Calculated properties

crystal	case	theory	remark	result
OH-terminated amorphous SiO2 (4.1 OH nm⁻²)	C atom (in C5H15N2Si; bonded to 3 H and N; one of 4 alike) of the adsorbed product of the step O-H* + SiMe2(NMe2)2 → O-SiMe(NMe2)2* + CH4, adsorbate coverage of 0.69 per nm²	r²SCAN on r²SCAN+rVV10 geometries	one small patch, and a learned potential made the glass; the surface is metastable, as it has a lower form; the product may have lower forms	atoms-in-molecules (AIM) charge on C in the ground state 0.43 e; Bader charge on core-ionised C, counting the hole's positive charge -0.76 e; gain in QTAIM electron population of the adsorbate due to the core hole (exaggerates the charge transfer) 0.05; max–min spread in initial-state C 1s chemical shifts among like atoms 0.43 eV
gaseous IrOI2	name: diiodooxoiridium	binary-encounter-Bethe (BEB) theory on Hartree-Fock orbitals with an ωB97M-V threshold	not checked against measurements; Hartree-Fock's electronic state may differ from DFT's	Maxwellian electron-impact ionization rate coefficient at Te = 2 eV 5.1e-16 m³/s; Maxwellian electron-impact ionization rate coefficient at Te = 3 eV 4.1e-15 m³/s; Maxwellian electron-impact ionization rate coefficient at Te = 5 eV 2.5e-14 m³/s; Maxwellian electron-impact ionization rate coefficient at Te = 10 eV 1.2e-13 m³/s